With r2SCAN+rVV10, we obtain for Pᵢ in BiSbTe₃ (P2/m, monoclinic) (atomically ordered alloy) a nearest-neighbor P-Te distance (charge state +3) of 2.55 angstrom and a nearest-neighbor P-Te distance (charge state -1) of 2.48 angstrom.